Simulation summary

alpha-alumina, C_{Al}–Mg_{Al} pair, charge +1, spin 1/2, about C1 symmetry, nucleus: O with 4 Al at 1.87 to 2.02 Å, 2.49 Å from the atom with the most spin; HSE06; oxygen-17 hyperfine interaction tensor eigenvalue closest to zero 0.67 MHz; ¹⁷O principal hyperfine coupling constant (middle by magnitude) 0.77 MHz; ¹⁷O HFC principal value Aii (greatest in magnitude) -55.6 MHz; core-polarisation term of the isotropic ¹⁷O HFCC 15.5 MHz
monoclinic hafnium oxide, Sr_{Hf}–Ti_{Hf} pair, charge -1, spin 1/2, about C1 symmetry, nucleus: O with 1 Ti at 1.86 Å, 1 Hf at 2.12 Å, 1 O at 2.12 Å and 1 Sr at 2.50 Å, 2.12 Å from the atom with the most spin; HSE06 (remark: this charge is never the stable one); oxygen-17 hyperfine interaction tensor eigenvalue closest to zero 0.03 MHz; ¹⁷O principal hyperfine coupling constant (middle by magnitude) 1.68 MHz; ¹⁷O HFC principal value Aii (greatest in magnitude) -182 MHz; core-polarisation term of the isotropic ¹⁷O HFCC 53.3 MHz
monoclinic zirconia (P21/c), Nb_{Zr}–F_{i} pair, charge -2, spin 1, about C1 symmetry, nucleus: O with 3 Zr at 2.15 to 2.26 Å and 1 Nb at 2.18 Å, 2.18 Å from the atom with the most spin; HSE06; oxygen-17 hyperfine interaction tensor eigenvalue closest to zero 0.35 MHz; ¹⁷O principal hyperfine coupling constant (middle by magnitude) -2.66 MHz; ¹⁷O HFC principal value Aii (greatest in magnitude) 5.11 MHz; core-polarisation term of the isotropic ¹⁷O HFCC 1.26 MHz